H at an interstitial site in amorphous Sn-Zn oxide (Sn:Zn = 2:1 at. ratio) (charge +1, as a hydroxyl whose O is bonded to Zn at 2.12 Å, Sn at 2.20 Å, Sn at 2.30 Å, with the next O 2.17 Å from H) was studied in r²SCAN (remark: a learned potential made the glass; this method's wavenumbers just missed their lab check), where its O-H stretching frequency in the harmonic approximation equals 3644 1/cm, its oxygen–hydrogen bond length equals 0.972 Å and its q_Bader(H) equals 0.60 e. Within r2SCAN+rVV10, an Ga3≡As• dangling bond near the HfO2/GaAs(110) interface (1.2 Å into the GaAs from interface 2, the lower (110) face of GaAs against HfO2, total charge 0, reaction: among the atoms of As• + HCl, a step that breaks As-H, Hf-Cl and Hf-Cl and forms As-Cl, Hf-H and Hf-H) (remark: one path at one site in one model; a more direct path may be much lower; not checked against measurements) is found to have a relative energy of the transition state (zero: separated neutral dangling bond and HCl gas molecule) of 1.31 eV.